Computed values

methylated amorphous SiO2 (a model of SiOCH), with 2.8 Si-CH3 and 1.4 OH per nm², reaction AcOH → OAc* + H* (by O-H scission, opening one of the surface's Si-O bonds; AcOH = acetic acid), 1.45 nm² cell
functional: HSE06-D3(BJ)//r2SCAN+rVV10
remark: r2SCAN+rVV10 missed its lab check on barriers; one patch of a glass that a learned potential made; the slab may have a lower form
transition-state energy (relative to the separated reactants): 0.78 eV

gaseous CH3CHF, name: 1-fluoroethyl radical
functional: ωB97M-V//ωB97X-D3(BJ)
C 2p share of the orbital emptied by vertical ionization: 72 %
F 2p share of the orbital emptied by vertical ionization: 12 %
H 1s share of the orbital emptied by vertical ionization: 10 %
root-mean-square radius of the orbital emptied by vertical ionization: 1.3 Å

melt-quenched amorphous InGaZnO4 (quench rate 3 K/ps), Ga atom (bonded to 4 O; 3.77 Å from the defect) at an O vacancy (charge 0; the missing O was bonded to 1 In, 1 Ga and 2 Zn; nearest metals In at 1.5 Å, Ga at 1.8 Å, Zn at 2.2 Å, Zn at 2.7 Å and Ga at 3.5 Å)
functional: HSE06 on r2SCAN geometries
remark: such values missed their lab check; a learned potential made the glass; includes a lasting rearrangement of the glass
quadrupole coupling C_Q of ⁷¹Ga: 16.5 MHz

surface-bound NbCl3 on silicon-terminated NbSi2(10-12)
functional: optB88-vdW//rev-vdW-DF2
remark: the same calculation in rev-vdW-DF2 missed its lab check; the surface itself rearranges
adsorption energy (negative if bound): -4.24 eV
formation energy (against Nb(s), HCl(g) and H2(g)): -4.75 eV